Ni2CuAl4 [Amm2, #38] | LDA (remark: doubtful: it includes the strain energy of another functional's geometry) | formation energy: -0.44 eV per atom
BaSn2Te3 [P-3m1] | PET-OMat-S (machine-learned potential) (remark: without LO-TO splitting) | top zone-centre optical mode: 123 1/cm
In4Se3S [P3m1, #156] | rev-vdW-DF2 | a-axis length: 4.017 Å | cell length c: 16.61 Å
MoCu4Ni3 [Pmm2] | GGA-PBEsol | average volume per atom: 11.6 A^3/atom
MgHg2ZnTe4 [P3m1, #156], Au-for-Zn substitution (Au(Zn)), 1 in 4 | PET-OMAD-S (machine-learned potential) | substitutional energy: 1.06 eV
SnGeTe2(0 1 0) [Cm, #8], 8.6 Å film | GGA-PBEsol | nearest-neighbor distance averaged over all atoms: 2.851 Å | film thickness measured between the outermost atomic centers: 6.791 Å | shortest interatomic distance: 2.763 Å
CsLiTlBi [R3m, #160], Sb-for-Bi substitution (Sb(Bi)), 1 in 8 | r²SCAN | a-axis length: 4.919 Å | cell length c: 21.56 Å | ⟨d⟩ from the doped site to its 3 NNs: 2.801 Å | lattice volume change on a per-atom basis: -0.488 %
CsAuSe2S(0 0 1) [C2/c, #15], 3.5 Å film | HSE | conduction band minimum below the vacuum level: 2.34 eV
La2VPt3Si4 [P-4m2], neutral Pt interstitial, 30-atom cell, from the pure elements | MACE-MPA-0 (machine-learned potential) | defect formation enthalpy ΔH_f: 1.23 eV
Mg4Se3S [P-43m] | HSE (remark: doubtful: the differences between the cells may be largely numerical noise or rounding) | B_0: 48 GPa
H6AlO4I [C2/c], Hg substituting for Al, 1 in 4 | r²SCAN | net spin magnetic moment per cell: 1 Bohr magnetons | maximum atom-resolved spin moment: 0.200 Bohr magnetons
Ir3Zn [I4/mmm, #139], Ga-for-Zn substitution (Ga(Zn)), 1 in 8 | HSE | substitutional energy: -0.66 eV